Simulation summary

Q: What does B2GP-PLYP-D3(BJ)//ωB97X-D3(BJ) give for the dissociative (e,2e) reaction of gas-phase RuOCl₂ leading to neutral RuCl₂ and the O⁺ ion (remark: not checked against measurements; a ground state's spin is unsure)?
A: The thermochemical threshold energy at 0 K is 18.35 eV.

Q: What does r²SCAN-D4//ωB97X-D3(BJ) give for the gas-phase dissociative electron attachment e⁻ + ZrCl3(dmp) → ZrCl3⁻ + dmp (dmp: 3-dimethylaminopropyl) (remark: not checked against measurements; a ground state's spin is unsure)?
A: The thermochemical threshold energy at 0 K is 2.23 eV.

Q: What does ωB97M-V//ωB97X-D3(BJ) give for the gas-phase dissociative electron attachment e⁻ + Ta(NtBu)F → TaF + NtBu⁻ (remark: not checked against measurements; spin-contaminated)?
A: The thermochemical threshold energy at 0 K is 5.47 eV.

Task: estimate the B2GP-PLYP-D3(BJ)//ωB97X-D3(BJ) result for the gas-phase ion-pair formation e⁻ + PbOCl2 → PbOCl⁺ (rearranged) + Cl⁻ + e⁻ (remark: not checked against measurements).
Answer: thermochemical threshold energy at 0 K 6.48 eV

Task: estimate the B2GP-PLYP-D3(BJ)//ωB97X-D3(BJ) result for the gas-phase dissociative electron attachment e⁻ + GeMe3Br → GeMe2Br⁻ + CH3 (remark: not checked against measurements).
Answer: thermochemical threshold energy at 0 K 1.27 eV

Q: What does ωB97M-V//ωB97X-D3(BJ) give for the gas-phase ion-pair formation e⁻ + Ir(PMe3) → Ir⁻ + PMe3⁺ + e⁻ (remark: not checked against measurements)?
A: The thermochemical threshold energy at 0 K is 8.94 eV.

Task: estimate the r²SCAN-D4//ωB97X-D3(BJ) result for the gas-phase ion-pair formation e⁻ + acac → CH3C(O)CHCO⁻ + CH3⁺ + e⁻ (parent molecule: the neutral radical of the acetylacetonato ligand) (remark: not checked against measurements).
Answer: thermochemical threshold energy at 0 K 10.40 eV

Task: estimate the B2GP-PLYP-D3(BJ)//ωB97X-D3(BJ) result for the gas-phase electron-impact dissociative ionization e + SiHFClBr → SiFClBr⁺ + H + 2e (remark: not checked against measurements).
Answer: thermochemical threshold energy at 0 K 11.86 eV

Q: What does PBE0-D3(BJ)//ωB97X-D3(BJ) give for the gas-phase ion-pair formation e⁻ + RuF3Cl → RuF2Cl⁺ + F⁻ + e⁻ (remark: not checked against measurements; a ground state's spin is unsure)?
A: The thermochemical threshold energy at 0 K is 10.11 eV.

Task: estimate the ωB97M-V//ωB97X-D3(BJ) result for H⁻ production by DEA to gas-phase H₂S with SH as the neutral fragment (remark: not checked against measurements).
Answer: thermochemical threshold energy at 0 K 3.10 eV

Task: estimate the B2GP-PLYP-D3(BJ)//ωB97X-D3(BJ) result for the gas-phase dissociative ionization e⁻ + TiCl(NMe2)2 → Ti(NMe2)2⁺ + Cl + 2 e⁻ (remark: not checked against measurements).
Answer: thermochemical threshold energy at 0 K 10.83 eV

Task: estimate the PBE0-D3(BJ)//ωB97X-D3(BJ) result for F⁻ formation from gaseous CF₂Cl by electron-induced ion-pair dissociation, leaving CFCl⁺ (remark: not checked against measurements).
Answer: thermochemical threshold energy at 0 K 10.85 eV

Q: What does PBE0-D3(BJ)//ωB97X-D3(BJ) give for the gas-phase dissociative ionization e⁻ + MoO2HCl → Mo(O)HCl⁺ (rearranged) + O + 2 e⁻ (remark: not checked against measurements)?
A: The thermochemical threshold energy at 0 K is 14.48 eV.

Task: estimate the r²SCAN-D4//ωB97X-D3(BJ) result for the gas-phase dissociative ionization e⁻ + AlMe2(nBu) → AlMe2 + nBu⁺ (rearranged) + 2 e⁻ (remark: not checked against measurements).
Answer: thermochemical threshold energy at 0 K 10.15 eV

Q: What does ωB97M-V//ωB97X-D3(BJ) give for the dissociative (e,2e) reaction of gas-phase GeI₄ leading to neutral GeI₃ and the I⁺ ion (remark: not checked against measurements)?
A: The thermochemical threshold energy at 0 K is 12.52 eV.

Q: What does r²SCAN-D4//ωB97X-D3(BJ) give for the dissociative (e,2e) reaction of gas-phase SiF₂ClI leading to neutral SiFClI and the F⁺ ion (remark: not checked against measurements)?
A: The thermochemical threshold energy at 0 K is 23.95 eV.

Q: What does CCSD(T)//ωB97X-D3(BJ) give for O⁻ production by DEA to gas-phase P(O)H with PH as the neutral fragment (remark: not checked against measurements)?
A: The thermochemical threshold energy at 0 K is 4.40 eV.

Q: What does CCSD(T)//ωB97X-D3(BJ) give for the gas-phase ion-pair formation e⁻ + InHMe → InH⁺ + CH3⁻ + e⁻ (remark: not checked against measurements)?
A: The thermochemical threshold energy at 0 K is 9.04 eV.

Q: What does B2GP-PLYP-D3(BJ)//ωB97X-D3(BJ) give for Cl⁻ formation from gaseous FeOCl₂ by electron-induced ion-pair dissociation, leaving FeOCl⁺ (remark: not checked against measurements; spin-contaminated)?
A: The thermochemical threshold energy at 0 K is 9.05 eV.

Task: estimate the ωB97M-V//ωB97X-D3(BJ) result for the gas-phase dissociative electron attachment e⁻ + Si(SiMe3)Cl3 → Si(SiMe3)Cl2⁻ + Cl (remark: not checked against measurements).
Answer: thermochemical threshold energy at 0 K 2.43 eV

Task: estimate the ωB97M-V//ωB97X-D3(BJ) result for the gas-phase dissociative electron attachment e⁻ + PtI4 → PtI3 + I⁻ (remark: not checked against measurements).
Answer: thermochemical threshold energy at 0 K -1.98 eV

Q: What does B2GP-PLYP-D3(BJ)//ωB97X-D3(BJ) give for the gas-phase dissociative electron attachment e⁻ + SiH3(iBu) → SiH2(iBu)⁻ + H (remark: not checked against measurements)?
A: The thermochemical threshold energy at 0 K is 2.71 eV.

Task: estimate the r²SCAN-D4//ωB97X-D3(BJ) result for H⁻ formation from gaseous InHF₂ by electron-induced ion-pair dissociation, leaving InF₂⁺ (remark: not checked against measurements).
Answer: thermochemical threshold energy at 0 K 11.20 eV

Task: estimate the ωB97M-V//ωB97X-D3(BJ) result for the gas-phase dissociative ionization e⁻ + MoCpCl(CO)2 → MoCp(CO)2 + Cl⁺ + 2 e⁻ (remark: not checked against measurements; a ground state's spin is unsure).
Answer: thermochemical threshold energy at 0 K 16.94 eV